When AlGaY₂O₆ (space group P6̄m2) is calculated with DFT-PBEsol, the elastic Debye temperature is 573.9 K. We ran DFT-PBEsol on V₂KO₅ (space group Pmmn) and found that its elastic Debye temperature is 409.9 K. When C₄Si (space group R3̄m) is calculated with DFT (r2SCAN), the elastic Debye temperature is 1534 K. We ran MACE-MPA-0 (machine-learned potential) on ordered Si₀.₅Ge₀.₅ (space group Imm2) and found that its elastic Debye temperature is 401.5 K.